DFT results

ordered In₀.₇₅Al₀.₂₅Sb₀.₆₂₅As₀.₃₇₅ (#8) by r2SCAN meta-GGA (remark: doubtful: the gap is so narrow that the bands may be inverted) -> harmonic mean of the directional hole effective masses 0.071 m_0
LiTaO₂ (#194) by LDA (VWN) -> harmonic mean of the directional hole effective masses 0.661 m_0
ordered In₀.₅Ga₀.₅Br₃ (#5) by rVV10 -> harmonic mean of the directional hole effective masses 1.485 m_0, arithmetic mean of the Voigt and Reuss shear moduli 8.79 GPa, E_Hill 22.67 GPa, Hill-averaged Poisson ratio 0.290
BiGaS3 (P21/m) by r2SCAN-L -> harmonic mean of the directional hole effective masses 1.677 m_0